{"formula": "amorphous ternary oxide containing indium and gallium in a mole ratio of 1 to 2", "case": "O atom (bonded to 1 In and 2 Ga; 3.20 Å from the defect) at an O vacancy (charge 0; the missing O was bonded to 3 Ga; nearest metals Ga at 1.5 Å, Ga at 1.6 Å, Ga at 2.6 Å, In at 3.1 Å and Ga at 3.4 Å)", "xc": "r2SCAN", "remark": "not checked against measurements; a learned potential made the glass; with the core hole its sign may differ", "initial-state O 1s binding-energy shift (relative to its element's mean in the defect-free film) [eV]": -0.48, "initial-state O 1s binding-energy shift (relative to the same atom without the defect) [eV]": -0.10}
{"formula": "solid Zn(C18H24N3)2 (C18H24N3 has SMILES CC(C)(C)c1cccc([N-]c2cccc(C(C)(C)C)n2)n1)", "case": "molecular crystal structure, sp. gr. P21, primitive cell containing 4 f.u.", "xc": "rev-vdW-DF2", "remark": "this method missed its lab check on differences between like compounds; this functional's sublimation energies depend on the pseudopotentials", "static sublimation energy (no vibrations) [kJ/mol]": 193.6, "sublimation enthalpy at 298 K (estimated as the static energy minus 2RT) [kJ/mol]": 188.6, "energy to separate the crystal into unrelaxed molecules [kJ/mol]": 212.1, "energy change of a free molecule on relaxing from its shape in the crystal [kJ/mol]": -18.6}
{"formula": "SiO2 on Si0.5Ge0.5(001) strained to Si", "case": "Si atom (bonded to 3 O at 1.62 to 1.65 Å and 1 Si at 2.51 Å; 1.3 Å from the defect's centre; 5.3 Å into the amorphous SiO2 from the interface) at an O vacancy (charge 0; 4.5 Å into the amorphous SiO2 from the interface) in a stack", "xc": "HSE06 ΔSCF", "remark": "atoms' shifts narrowly missed their lab check; one small model of the interface; the alloy is an ordered stand-in; the frozen core made Si's shifts 12% too large in test molecules; includes this model's interface dipole", "core-level Si 2p binding-energy shift (relative to the mean line inside the Si0.5Ge0.5 without the defect) [eV]": 3.74}
{"formula": "antiferrodistortive SrTiO3", "case": "(H_i + Vac_O) complex, +1 charge state, O site with O–Ti 1.96 Å ×2 and O–Sr 2.67–2.85 Å ×4", "xc": "r2SCAN", "remark": "such values missed their lab check; the H fills the vacancy", "initial-state O 1s binding-energy shift from the perfect crystal (mean over 8 atoms 2.7 Å from the defect's centre) [eV]": 0.06, "initial-state O 1s binding-energy shift from the perfect crystal (one atom 3.8 Å from the defect's centre) [eV]": -0.01, "initial-state O 1s binding-energy shift from the perfect crystal (mean over 2 atoms 3.9 Å from the defect's centre) [eV]": 0.33, "initial-state O 1s binding-energy shift from the perfect crystal (mean over 2 atoms 5.5 Å from the defect's centre) [eV]": 0.12}
{"formula": "uncoated rutile-phase TiO2(110)", "case": "ordered monolayer of the phosphonic acid C11H25O3P (R-PO(OH)2 → RPO3H* + H*, R = undecyl, H* on a surface anion), Γ = 3.49 molecules nm⁻², 2/cell", "xc": "BEEF-vdW on rev-vdW-DF2 geometries", "remark": "this kind of calculation missed its lab check; sensitive to the slab's thickness; such changes were mostly too negative; protons moved, so the layer isn't quite the equation's product", "change in work function on coating (the step in the vacuum level, with no band bending) [eV]": -1.36}
{"formula": "bare Cu(100) surface", "case": "ordered monolayer of the carboxylic acid C8H8O2 (R-COOH → RCOO* + ½ H2, R = benzyl)", "xc": "BEEF-vdW on rev-vdW-DF2 geometries", "remark": "not checked against measurements; a small difference, which magnifies errors", "reaction energy per added molecule (on going from 3.94 to 4.51 per nm², negative if favourable) [eV]": -0.7, "reaction energy per added molecule (on going from 4.51 to 5.26 per nm², negative if favourable) [eV]": 1.4}
{"formula": "4H-SiC", "sg": "P6_3mc", "case": "(N_C + N_C) complex, 4H polytype, charge state 0, at the C site with 4 Si neighbors at 1.89 Å and the C site with 4 Si neighbors at 1.88–1.90 Å", "xc": "r2SCAN", "Bader charge of C (mean over 2 atoms 3.9 Å from the defect's centre) [e]": -2.74, "Bader charge of C (mean over 2 atoms 4.1 Å from the defect's centre) [e]": -2.73, "Bader charge of C (one atom 4.3 Å from the defect's centre) [e]": -2.76, "Bader charge of C (one atom 4.4 Å from the defect's centre) [e]": -2.74}
{"formula": "interfacial N dangling bond backed by two Si and one Ga, with F added, in Si3N4 on the polar faces of Al0.25Ga0.75N", "case": "1.1 Å into amorphous Si3N4 from interface 1 (metal-polar Al0.25Ga0.75N(0001)/Si3N4)", "xc": "HSE06", "remark": "one site in one model; the passivant doesn't stay bonded at the defect; the defect moves or rebonds away from this site", "net spin moment (charge state -2) [μB]": 0.00, "length of the F atom's shortest bond, to Al (charge state -2) [Å]": 1.846, "intrinsic atomic orbital (IAO) charge of the F atom (charge state -2) [e]": -0.49}
{"formula": "the gas-phase abstraction WO2Cl2 + SiCl3 → WO2Cl + SiCl4", "xc": "PW6B95-D3(BJ)//ωB97X-D3(BJ)", "remark": "the same calculation in ωB97M-V missed its lab check on activation energies; strong spin-orbit coupling is left out", "activation enthalpy at 298 K (from separated reactants, doublet path) [kJ/mol]": 8.4}
{"formula": "CH2CCHCCH* dissociation to CHCCHCCH* + H* at the (100) surface of iridium", "xc": "harmonic transition-state theory on rev-vdW-DF2", "remark": "this method missed its lab check on barriers", "log10 of the forward rate constant in s⁻¹ (200 °C)": 7.7, "log10 of the forward rate constant in s⁻¹ (300 °C)": 8.6, "log10 of the forward rate constant in s⁻¹ (400 °C)": 9.3, "log10 of the backward rate constant in s⁻¹ (300 °C, per site at unit coverages)": 7.1, "log10 of the reaction probability per collision from the gas (300 °C)": 0.0}
{"formula": "amorphous ternary oxide containing gallium and zinc in a mole ratio of 5 to 1", "case": "O atom (bonded to 3 Ga; 2.68 Å from the defect) at interstitial H (charge -1; as H on metal; nearest metals Zn at 1.7 Å, Ga at 1.7 Å, Zn at 2.8 Å, Ga at 3.1 Å and Ga at 3.1 Å)", "xc": "r2SCAN", "remark": "such values missed their lab check; a learned potential made the glass; usually not the lowest form at this charge", "quadrupole coupling C_Q of ¹⁷O [MHz]": 4.83, "field-gradient asymmetry η": 0.52}
{"formula": "bare θ-TaN(0001), ending in Ta", "case": "surface Ta atom (bonded to 3 N, and to 2 O and Cl of the adsorbate; level with the adsorbate-free surface's top heavy atom) beside reacted MoO2Cl2 (split into ClMo (on Ta), 2 × O (on Ta) and Cl (on Ta)), coverage 1.12 per nm²", "xc": "r2SCAN ΔSCF on r2SCAN+rVV10 geometries", "remark": "its lab check passed, but had no case like this; the surface is metastable, as it has a lower form; other products may be lower", "core-level Ta 4f7/2 binding-energy shift (relative to the substrate's own line) [eV]": -0.05, "initial-state part of the Ta 4f7/2 shift (relative to the substrate's own line) [eV]": 0.19, "final-state (screening) part of the Ta 4f7/2 shift (relative to the substrate's own line) [eV]": -0.24}
{"formula": "the reaction H2O* + Cl* → HCl* + OH* on Al/Ru-terminated RuAl(110)", "xc": "rev-vdW-DF2", "O-H distance in the transition state (breaking bond) [Å]": 3.47, "H-Cl distance in the transition state (forming bond) [Å]": 1.30, "magnitude of the transition state's imaginary frequency (rigid slab) [cm-1]": 105, "net Bader charge on the adsorbate in the transition state [e]": -0.72, "zero-point correction to the forward barrier [eV]": -0.12}
{"formula": "dissociation of adsorbed TaF into adsorbed Ta and F on Al-terminated Al3Ta(110) precovered with 8.6 F per nm²", "case": "slab area 1.4 × 10⁻¹⁴ cm² per cell", "xc": "rev-vdW-DF2", "remark": "this method missed its lab check on clean surfaces' barriers; the barrier may be too high, as the path starts above the reactants' lowest state; the saddle has no imaginary mode on a rigid slab; the surface itself rearranges; the layer rearranges into a higher form than its reference, and a lower one may exist", "energy of the transition state less that on the clean surface, both relative to the gas [eV]": 1.81}
{"formula": "amorphous oxide with a metal composition of In:Ga:Zn = 5:1:6", "case": "metal atom (of those within 4 Å) whose 1s level changes most at interstitial H (charge +1)", "xc": "r2SCAN ΔSCF", "remark": "not checked against measurements; a learned potential made the glass; without the cell's charged background, about 0.2 eV higher per unit of positive charge; some sites include a lasting rearrangement of the glass", "core-level In 3d binding-energy shift (relative to its element's mean in the defect-free film, mean over 13 sites where that is In) [eV]": 0.37, "core-level In 3d binding-energy shift (relative to its element's mean in the defect-free film, lowest of 13 sites where that is In) [eV]": -0.06, "core-level In 3d binding-energy shift (relative to its element's mean in the defect-free film, highest of 13 sites where that is In) [eV]": 0.94}
{"formula": "the gas-phase dissociation InMe2(iPr-amd) → InMe(iPr-amd) + CH3", "case": "iPr-amd: N,N'-diisopropylacetamidinato", "xc": "r2SCAN-D4//ωB97X-D3(BJ)", "remark": "not checked against measurements", "bond dissociation energy at 0 K [eV]": 2.51}